Calculated properties

Compound	Space group	Case	Functional	Remark	Density of states within about 0.2 eV of the Fermi level [states/eV per atom]
Ti2VC	P63/mmc	(11-20) surface, 7.3 Å film	DFT-HSE06	-	0.394
AgInSn3(001)	C2/m, #12	11.6 Å film	DFT-r2SCAN	-	0.376
Mg3Au2Ag2	R-3m, #166	-	r²SCAN+SOC	-	0.273
Zr3NiCu2Al3	P-62m	-	HISS	-	0.304
LuCu2Si2(100)	I4/mmm, #139	7.7 Å film	PBEsol+D3	doubtful	0.477
SrLaCu2As2(11-20)	P-3m1, #164	8.3 Å film	DFT-PBEsol	doubtful: the average over energy may be far from the value at the Fermi level itself, and can even change the other way	0.449
Ni3Cu7(100)	C2/m, #12	12.4 Å film	DFT-PBEsol	-	0.701
Sr2IrN2(001)	I4/mmm, #139	18.6 Å film	DFT-r2SCAN	-	0.715